Simulation summary

Crystal	System	Functional	Largest displacement in the slab (as the SiCl3(SiH2) comes clear) [Å]
(111) face of silicon with every top atom singly terminated by hydrogen and a subsequent HCl loading of 5.2 nm⁻²	recoil ejection of SiCl3 from the surface, kick along the outward normal to the group SiCl3 as a whole, which has 1 Si-Si bond to the surface and whose Si lies 1.72 Å below the highest atom, 1.15 nm² cell at 0 K, one trajectory after a recoil of 6.102 eV	r2SCAN molecular dynamics	1.09